Calculations on a Fe dopant on a B site in HfB2 (hafnium diboride) (P6/mmm) with PBEsol on r2SCAN geometries yield an atomic magnetic moment of iron of 0.15 μB.
With PBEsol on r2SCAN geometries, we obtain for vacancy-assisted Fe migration in W2C (ditungsten carbide) (P-31m) (occupying the W lattice site, associated with a missing W atom) a magnetic moment of Fe in the lowest-energy state of 1.39 μB.
Calculations on Fe hopping between interstitial positions in MoP (molybdenum phosphide) (P-6m2) with optB86b-vdW on r2SCAN geometries yield a magnetic moment of Fe in the lowest-energy state of 0 μB.
With RPBE on r2SCAN geometries, we obtain for Fe migration by the vacancy mechanism in TaC (Fm-3m) (on Ta's site, paired with a vacancy of Ta) a m_Fe at the TS of 1.96 μB.
With r2SCAN meta-GGA, we obtain for Fe_Au at the unstable stacking fault along the 1/6[11-2] slip path on (111) in Au (gold) (Fm-3m) a μ(Fe) at the nearest site to the fault plane of 3.30 μB and a local magnetic moment on Fe in the bulk-like region away from the fault of 3.28 μB.
With RPBE on r2SCAN geometries, we obtain for Fe on N's site in WN (Pm-3m) an atomic magnetic moment of iron of 2.38 μB.